Calculated properties

The reaction Si-O + HCl → Si-Cl + H-O of one molecule with one Si-O bond in amorphous-phase SiO₂ (mean over 3 typical bonds) was studied in PBE0-D3(BJ) on r²SCAN+rVV10 geometries (remark: barely checked against measurements; a learned potential made the glass; probably about 0.2 eV too low, to judge by coupled cluster on molecules; at some sites the attacked bond doesn't fully break), where its transition state energy ETS (referenced to the free gas and pristine glass) equals 1.60 eV and its barrier height from the molecule's lowest-energy configuration adjacent to the bond equals 1.84 eV.
Within r²SCAN+rVV10//rev-vdW-DF2, CHCCHCHC* decomposition to CHCHC* and CHC* over the N-terminated (101̄1) facet of epsilon-TaN (remark: the same calculation in rev-vdW-DF2 missed its lab check; the barrier may be far too high, as the path may not begin at the reactant's lowest pose) is found to have a reaction barrier measured from the adsorbed reactant of 1.29 eV.
Within r²SCAN+rVV10 on r²SCAN geometries, the recoil ejection of SiF3 from the surface of H-passivated Si(100)-2×1 (one H on every dimer atom) after an uptake of 3.4 HF/nm² (kick along the outward normal to the group SiF3 as a whole, which has 1 Si-Si bond to the surface and whose Si lies 1.08 Å below the highest atom, 1.18 nm² cell at 0 K) (remark: the same calculation in r2SCAN missed its lab check on differences between elements' cohesive energies) is found to have a neutral SiF₃ removal energy at frozen geometry of 3.37 eV.
a free-standing (101) slab of polar orthorhombic (Pca21) HfO₂ with 8 cation layers (polar axis c, at +1.5% biaxial strain, with 1 × (OH⁻ added on the positive face and H⁺ added on the negative face) per 37 Å² cell) was studied in r²SCAN+rVV10 (remark: not checked against measurements), where its mean bond distance from O to its 2 nearest-neighbor cations at the surface the polarization points away from equals 1.98 Å, its mean Bader charge on O atoms coordinated to 2 cations on the negatively poled surface equals -1.25 e, its mean bond distance from O to its 3 nearest-neighbor cations at the surface the polarization points away from equals 2.15 Å, its mean Bader charge on O atoms coordinated to 3 cations on the negatively poled surface equals -1.32 e, its ⟨d(M–OH)⟩ for μ_2-OH on the P− face equals 2.23 Å and its mean q_Bader of OH bound to 2 cations (P− surface) equals -0.71 e.
Within PBEsol, the polar Pca2₁ phase of Hf₀.₅Zr₀.₅O₂ with 6.25 cat.% Ge (stress-free, one quasi-random Hf15Zr15Ge2O64 cell, single domain, axis 1 the long one and 3 along the polarization as counted from fluorite) (remark: not checked against measurements) is found to have an elastic stiffness constant C44 of 79 GPa, an elastic stiffness constant C55 of 66 GPa and an elastic stiffness constant C66 of 107 GPa.
the gas-phase DEA channel SnF₄(C₂H₄) + e⁻ → SnF₃(C₂H₄)⁻ (as loosely bound fragments) + F was studied in ωB97M-V//ωB97X-D3(BJ) (remark: not checked against measurements), where its reaction threshold energy from thermochemistry at 0 K equals 0.53 eV.
A C atom (bonded to H, 2 C and Mg; one of 7 alike) of intact adsorbed MgCp2 on β-Si3N4(0001) with 6.0 NH2 and 6.0 NH per nm² (coverage 0.67 per nm²) was studied in r²SCAN ΔSCF on r²SCAN+rVV10 geometries (remark: its lab check passed, but had no case like this; partly dissociated, with a bond stretched by over 18%), where its C 1s BE (vs. E_vac of the adsorbate-free surface, one-point calibration to experiment) equals 288.00 eV.
Within r²SCAN+rVV10, centrosymmetric orthorhombic (Pbcn) Hf₀.₅Zr₀.₅O₂ with Ga dopants on 12.5% and Nb dopants on 12.5% of the metal sites (stress-free, one quasi-random Hf12Zr12Ga4Nb4O64 cell) is found to have an average effective coordination number of Ga of 5.5, an average bond length lav of Ga of 1.999 Å, an average effective coordination number of Hf of 5.7, an average bond length lav of Hf of 2.074 Å, an average effective coordination number of Zr of 5.7 and an average bond length lav of Zr of 2.088 Å.
Within one-shot HSE06 on r²SCAN+rVV10 orbitals and geometries, a free-standing (101) slab of tetragonal (P42/nmc) Hf₀.₅Zr₀.₅O₂ with 5 cation layers (indexed on a 3.6 × 3.6 × 5.2 Å cell, Hf and Zr in alternate planes, with 4 H2O taken up on each face per 45 Å² cell) (remark: this method missed its lab check; it may have no barrier to the lower form; sensitive to the arrangement of H; only metastable; the k-mesh can miss a band edge) is found to have a bulk-referenced IP of the surface with the higher vacuum energy of 6.50 eV and an ionisation energy from the bulk band edge (face with the lower vacuum level) of 6.47 eV.
Within HSE06 on r²SCAN geometries, an O atom (bonded to 1 In and 2 Zn; 2.90 Å from the defect) at an O vacancy holding one H (charge +1; as H on metal; the missing O was bonded to 1 In and 3 Zn; nearest metals Zn at 2.0 Å, Zn at 2.0 Å, In at 2.4 Å, Zn at 2.4 Å and Zn at 3.2 Å) in amorphous ternary oxide containing indium and zinc in a mole ratio of 1 to 3 (remark: such values missed their lab check; a learned potential made the glass) is found to have a NQCC C_Q for ¹⁷O of 4.11 MHz.
Within r2SCAN, an O atom (bonded to 1 In and 3 Zn; 2.86 Å from the defect) at an O vacancy holding one H (charge +1; as H on metal; the missing O was bonded to 2 In and 2 Zn; nearest metals Zn at 2.0 Å, Zn at 2.0 Å, In at 2.1 Å, Zn at 3.2 Å and Ga at 3.3 Å) in a-InGaZnO₄ (cooling rate 270 K/ps) (remark: not checked against measurements; a learned potential made the glass; includes a lasting rearrangement of the glass; without the cell's charged background, about 0.2 eV higher per unit of positive charge; with the core hole its sign may differ) is found to have an initial-state ΔBE(O 1s) vs. the O mean in the defect-free film of -0.27 eV and a change in the atom's initial-state O 1s binding energy on introducing the defect of 0.02 eV.
gaseous Rh(C2H4)2 (name: bis(ethylene)rhodium) was studied in r²SCAN-D4//ωB97X-D3(BJ) (remark: not checked against measurements; a ground state's spin is unsure), where its adiabatic ionization potential equals 6.79 eV.
rutile niobium dioxide (r2SCAN structure) was studied in r2SCAN (remark: the lattice has imaginary phonons at 295 K in one or more functionals), where its Sharvin conductance per unit area through the (001) plane equals 0.927 ×10¹⁵ S/m², its Sharvin conductance per unit area through the (100) plane equals 0.450 ×10¹⁵ S/m², its Sharvin conductance per unit area through the (110) plane equals 0.428 ×10¹⁵ S/m², its Sharvin conductance per unit area through the (101) plane equals 0.859 ×10¹⁵ S/m² and its Sharvin conductance per unit area through the (111) plane equals 0.808 ×10¹⁵ S/m².
The Al interstitial in disilicon dinitride oxide (Si₂N₂O) in Cmc2₁ (in the lowest form on its migration path) was studied in HSE06 (remark: not checked against measurements), where its minimum principal component of the elastic dipole tensor, charge state +1, Fermi level at the valence band maximum (positive for expansion) equals 4.6 eV, its median eigenvalue of Pij for q = +1 and EF = Ev (positive = lattice expansion) equals 10.5 eV and its highest principal component of the elastic dipole tensor, P_max (charge state +1, Fermi level at the valence band maximum, positive for expansion of the host) equals 10.9 eV.
the elementary step cyclo[C(CHCH)CHCHCHCHCH]* → cyclo[C(CHCH)CCHCHCHCH]* + H* on the Ru(101̄5) surface was studied in optB88-vdW//rev-vdW-DF2 (remark: the same calculation in rev-vdW-DF2 missed its lab check), where its reaction barrier measured from the adsorbed reactant equals 0.84 eV.
the gas-phase dissociative ionization e⁻ + AuMe3 → AuMe2⁺ + CH3 + 2 e⁻ was studied in ωB97M-V//ωB97X-D3(BJ) (remark: not checked against measurements), where its reaction threshold energy from thermochemistry at 0 K equals 9.14 eV.